Simulation summary

[ωB97M-V//ωB97X-D3(BJ)] gas-phase ion-pair formation e⁻ + OsMe3 → OsMe2⁺ + CH3⁻ + e⁻ (remark: not checked against measurements): 0 K thermochemical limit for the reaction = 10.04 eV
[optB88-vdW//rev-vdW-DF2] NCCN adsorbed on Ir(211) (remark: the same calculation in rev-vdW-DF2 missed its lab check): ΔE_form with NH3, CH4 and H2 gases as the energy reference = 4.55 eV
[r2SCAN+rVV10] α-Al2O3(0001) (initially bare) at a coverage of 10.2 HCl/nm², 1.37 nm² cell (remark: a rebuilt layer, which a real surface needn't reach; from a provisional projection): ⟨ICOHP⟩ of intact O–Al back bonds, before modification, surface O sites taking up 1 added H = -5.44 eV, mean ICOHP per intact O–Al back bond in the modified surface, surface O carrying 1 added H = -4.81 eV
[ωB97M-V/SMD//B3LYP-D4 with 12 explicit outer waters] ligand substitution [In(H2O)6]³⁺ + C2H4NO2⁻ → [In(C2H4NO2)(H2O)4]²⁺ + 2 H2O in water, ligand, in any protonation state: acetohydroxamate (remark: this method missed its lab check; the method's mean absolute error on like measurements is 1.8 log units): log10 of the complex formation constant at 25 °C = 11.5, standard reaction Gibbs energy at 25 °C = -65.7 kJ mol⁻¹
[B2GP-PLYP-D3(BJ)//ωB97X-D3(BJ)] the gas-phase dissociation BCl(OH)2 → BCl(OH) + OH (remark: not checked against measurements): bond dissociation energy (BDE) at 0 K = 6.23 eV
[r2SCAN+rVV10] clean Cu(111), surface Cu atom (bonded to 9 Cu, and to F of the adsorbate; 0.1 Å above the adsorbate-free surface's top heavy atom; one of 6 alike) beside intact adsorbed IF5, coverage 1.14 per nm² (remark: partly dissociated, with a bond stretched by over 18%): smallest bond length d(Cu–Cu) = 2.48 Å, largest bond length d(Cu–Cu) = 2.60 Å, d(Cu–F_ads) = 2.12 Å
[r2SCAN+rVV10] β-Si3N4(0001) with 6.0 NH2 and 6.0 NH per nm², reaction N-SiCl3* + N2H4 → N-SiCl2(NHNH2)* + HCl (co-reactant's ligand exchange; following N-H* + SiCl4 → N-SiCl3* + HCl; the grafted Si is bonded to one NH of the surface), 1.50 nm² cell (remark: not checked against measurements; other bonds change too): energy change on going from the separated reactants to the separated products = 0.32 eV, ΔE_rxn from the separated reactants to the adsorbed products, prior to desorption = -0.87 eV, ΔE_des of the gaseous product = 1.19 eV
[HSE06] monoclinic (P21/c) HfO2 with Ge on 18.8% of the cation sites, stress-free, one quasi-random Hf26Ge6O64 cell (remark: not checked against measurements; the monoclinic phase is strongly distorted): shortest axis of the pseudocubic unit cell = 5.057 Å, intermediate-length cell edge in the pseudocubic setting = 5.068 Å, longest pseudocubic lattice parameter = 5.356 Å